Calculated properties

Cu4Sn (space group I4/m), +0.8% biaxial strain in the (001) plane by PET-MAD-S 1.6 (machine-learned potential) -> energy relative to the unstrained cell 0.360 meV/atom, mean in-plane stress, positive in tension 0.335 GPa
Ga3In2Bi5 (space group I-4m2), +0.8% biaxial strain in the (100) plane by HSE12 -> energy relative to the unstrained cell 1.184 meV/atom, mean in-plane stress, positive in tension 0.665 GPa
cubic MgO2, -1.5% uniaxial strain along [001] by r2SCAN meta-GGA -> energy relative to the unstrained cell 1.583 meV/atom, uniaxial stress, positive in tension -3.622 GPa
4H-ZnS (space group P63mc), +1.6% uniaxial strain along [0001] by r2SCAN meta-GGA -> energy relative to the unstrained cell 1.849 meV/atom, uniaxial stress, positive in tension 2.084 GPa
α-SnS (space group No. 62), -3.6% biaxial strain in the (010) plane by GGA-PBEsol (remark: doubtful: it relaxed to a cell whose proportions differ from the given one's by over 8%) -> energy relative to the unstrained cell 14.79 meV/atom, mean in-plane stress, positive in tension -2.888 GPa
Cs2RbTlCl4 (space group No. 139), +1% uniaxial strain along [001] by r2SCAN+D3(BJ)-ATM -> energy relative to the unstrained cell 0.459 meV/atom, uniaxial stress, positive in tension 0.373 GPa
ZnTe (space group F-43m), -1.2% uniaxial strain along [001] by bond-order (force field) -> energy relative to the unstrained cell 0.506 meV/atom, uniaxial stress, positive in tension -0.486 GPa
Mg2CdHgSe4 (space group Pm), +1.5% biaxial strain in the (100) plane, other dimensions held by MACE-MPA-0 (machine-learned potential) -> energy relative to the unstrained cell 2.657 meV/atom, mean in-plane stress, positive in tension 0.912 GPa
ScZrTaO6 (space group No. 102), -2.4% biaxial strain in the (001) plane by MACE-MPA-0+D3(BJ) (machine-learned potential) -> energy relative to the unstrained cell 15.69 meV/atom, mean in-plane stress, positive in tension -8.644 GPa
GaSb, +2.4% biaxial strain in the (111) plane, other dimensions held by r2SCAN meta-GGA -> energy relative to the unstrained cell 12.71 meV/atom, mean in-plane stress, positive in tension 2.848 GPa
MgCd4S5 (space group R3m), -3.6% biaxial strain in the (11-20) plane by vdW-DF2 -> energy relative to the unstrained cell 17.45 meV/atom, mean in-plane stress, positive in tension -2.729 GPa
CaO3 (space group No. 41), +1.5% biaxial strain in the (001) plane by DFT-LDA -> energy relative to the unstrained cell 2.207 meV/atom, mean in-plane stress, positive in tension 2.383 GPa
WMoS4 (space group No. 187), +1.5% biaxial strain in the (0001) plane by GFN1-xTB (tight binding) (remark: doubtful: it relaxed to a cell whose proportions differ from the given one's by over 8%) -> energy relative to the unstrained cell 5.100 meV/atom, mean in-plane stress, positive in tension 3.053 GPa
GaAl2N3 (space group No. 119), +2.4% uniaxial strain along [100], other dimensions held by PET-OMat-S (machine-learned potential) -> energy relative to the unstrained cell 7.090 meV/atom, uniaxial stress, positive in tension 8.468 GPa
MgBe5S2Te4 (space group P3m1), +1.5% uniaxial strain along [0001] by PBEsol+D3(BJ) -> energy relative to the unstrained cell 1.847 meV/atom, uniaxial stress, positive in tension 1.996 GPa
SiGe (space group No. 166), +1.5% biaxial strain in the (0001) plane by r2SCAN meta-GGA -> energy relative to the unstrained cell 5.855 meV/atom, mean in-plane stress, positive in tension 2.966 GPa
Mg3BN3 (space group No. 194), +1.5% uniaxial strain along [1-100] by mBEEF -> energy relative to the unstrained cell 0.983 meV/atom, uniaxial stress, positive in tension 1.911 GPa
Zr2VB4 (space group No. 71), -2.4% biaxial strain in the (001) plane by PET-OMAD-S (machine-learned potential) -> energy relative to the unstrained cell 14.34 meV/atom, mean in-plane stress, positive in tension -8.901 GPa
AuGaTe2 (space group P1), -0.5% biaxial strain in the (001) plane by rVV10 -> energy relative to the unstrained cell 0.306 meV/atom, mean in-plane stress, positive in tension -0.323 GPa
Mg2CdZnSe4 (space group No. 115), +1% biaxial strain in the (110) plane by MACE-MPA-0 (machine-learned potential) -> energy relative to the unstrained cell 0.790 meV/atom, mean in-plane stress, positive in tension 0.460 GPa
TaNi5 (space group No. 216), +2.4% uniaxial strain along [111] by EAM (force field) -> energy relative to the unstrained cell 3.937 meV/atom, uniaxial stress, positive in tension 4.458 GPa
tetragonal ZrO2, +2% uniaxial strain along [001] by DFT-LDA -> energy relative to the unstrained cell 3.887 meV/atom, uniaxial stress, positive in tension 6.194 GPa
MgZrIrCo (space group No. 216), +1.5% biaxial strain in the (110) plane by MACE-MPA-0 (machine-learned potential) -> energy relative to the unstrained cell 5.137 meV/atom, mean in-plane stress, positive in tension 3.311 GPa
GeTe2 (space group Fdd2), -3% biaxial strain in the (001) plane by GGA-PBEsol -> energy relative to the unstrained cell 6.910 meV/atom, mean in-plane stress, positive in tension -1.064 GPa